Calculated properties

DFT (r2SCAN) gives SrSiAs₂ in No. 122 a density of 4.33 g/cm³, an energy above competing phases of 31 meV/atom and a cohesive energy of 3.80 eV/atom.
DFT (r2SCAN) gives the (11-2) surface of KTa(PO4)2 in C2/m an ionization potential of 7.92 eV.
DFT (r2SCAN) gives hexagonal vanadium diboride a theoretical band gap of 0.00 eV. Experiment gives VB2 (P6/mmm) a band gap of 0 eV (a metal, no gap).
DFT (r2SCAN) gives the (102) surface of TiV4MnRu2 in P4/mmm a work function of 3.78 eV.
DFT (r2SCAN) gives NbW₄ in No. 87 a net magnetic moment of 0.00 μB per atom.
r2SCAN+rVV10 gives Na12(CN2)5 in C2/m a bulk modulus of 39 GPa.
DFT (r2SCAN) gives a (031)-oriented surface of ZnH(OH) in No. 62 a surface energy of 0.37 J/m².
r2SCAN+rVV10 predicts that a (101)-oriented surface of LaScSe₃ in No. 62 has a surface energy of 0.78 J/m².
r2SCAN+rVV10 gives Cs3BiSe4 in P212121 a theoretical band gap of 1.61 eV.
DFT (r2SCAN) gives ScCoRhIn in No. 216 a formation energy of -0.55 eV per atom.
DFT (r2SCAN) gives Cd₂Au₂O₇ in No. 227 a net magnetic moment of 0.00 μB per atom.
hybrid DFT (HSE06) gives Th₃GeO₈ in No. 121 a volume of 14.1 Å³ per atom.
DFT (r2SCAN) gives Ag₃₂SbO₁₆N₁₅S₈ in No. 1 a density of 6.34 g/cm³, an energy above competing phases of 415 meV/atom and a cohesive energy of 3.29 eV/atom.
DFT (r2SCAN) predicts that a (001)-oriented surface of Mn₂FeCo₅Sn₂ in No. 139 (slab: large) has an adsorption energy of H by r2SCAN of 0.46 eV, an adsorption energy of CO by r2SCAN of -0.70 eV and an adsorption energy of H less that of CO by r2SCAN of 1.16 eV.
DFT (r2SCAN) predicts that ThRu₂Si₂ in No. 70 has a volume of 18.3 Å³ per atom.
hybrid DFT (HSE06) gives Ca₄TiSn₃O₁₂ in No. 2 a theoretical band gap of 4.93 eV.
DFT (r2SCAN) gives a (0001)-oriented surface of Hf₄TlGaPbN₂ in No. 156 (remark: on the Hf side of (0001), next to Hf) an energy of H2's fragments side by side in r2SCAN of -2.31 eV.
r2SCAN+rVV10 predicts that RuTeS in No. 198 has a bulk modulus of 146 GPa.
r2SCAN+U+rVV10 predicts that Cu2Mg13O16 in C2/m has a net magnetic moment of 0.00 μB per atom.
DFT (r2SCAN) gives the (211) surface of LaIr in I41md a surface energy of 0.24 J/m².
DFT (r2SCAN) gives Zr₂MoAl₃ in No. 166 a formation energy of -0.48 eV per atom.
DFT (r2SCAN) predicts that beta-gallium(III) oxide in No. 12 has a formation energy of -2.09 eV per atom. When it is measured, the formation enthalpy is -1089.1 kJ/mol, or -2.2576 eV/atom (monoclinic, 298 K).
DFT (r2SCAN) gives BiTeO₄ in No. 9 a formation energy of -1.23 eV per atom.
hybrid DFT (HSE06) gives Na₃ScCl₆ in No. 193 a theoretical band gap of 4.91 eV.